Within r²SCAN+U, Tutton salt Rb2Mn(SO4)2·6H2O is found to have a m* of holes at 9° from the a-axis of 31 m₀.

Within r²SCAN+rVV10, MgZnTe2 (Cm) is found to have a m_h* (∥ b) of 0.76 m₀, a m_h at 8° to [001] of 1.2 m₀ and a hole effective mass at 8 degrees from the direction perpendicular to the bc plane of 1.4 m₀.

Within DFT-r2SCAN, CuGaOS (P21/c) is found to have an effective mass of holes in the c direction of 1.0 m₀, a m_h* (∥ b) of 1.6 m₀ and a m_h* (⊥ bc plane) of 35 m₀.

monoclinic K2Zn2Mo3O12 (P2_1/c, monoclinic) was studied in DFT-r2SCAN, where its hole effective mass at 9 degrees from the direction perpendicular to the bc plane equals 27 m₀ and its m_h at 9° to [001] equals 49 m₀.